Computed values

Within MACE-MPA-0+D3(BJ) (machine-learned potential), Mg4HfTiSe8 [P2221, No. 17] is found to have an E_form of -1.2 eV atom⁻¹.
Within PW91, InAlN2 [P4/mmm, No. 123] is found to have an E_form of -0.2 eV atom⁻¹.
ZrTa2C3 [C2/c, No. 15] was studied in MACE-MPA-0 (machine-learned potential), where its E_form equals -0.8 eV atom⁻¹.
MgPbSSe [R3m, No. 160] was studied in PET-OMAD-S (machine-learned potential), where its E_form equals -0.9 eV atom⁻¹.
Hf2S2SeTe [P3m1, No. 156] was studied in rev-vdW-DF2, where its E_form equals -1.2 eV atom⁻¹.
Ge3Si5 [P3m1, No. 156] was studied in r²SCAN+rVV10 (remark: doubtful: it includes the strain energy of another functional's geometry), where its E_form equals 0.0 eV atom⁻¹.
Within r2SCAN, wurtzite LiF [P63mc] is found to have an E_form of -3.2 eV atom⁻¹. In experiments on LiF (cubic, Fm-3m), the formation enthalpy is -612.1 kJ/mol (298 K).
CaAl2Si2-type BaMg2As2 was studied in PET-OMat-S+D3(BJ) (machine-learned potential), where its E_form equals -0.9 eV atom⁻¹.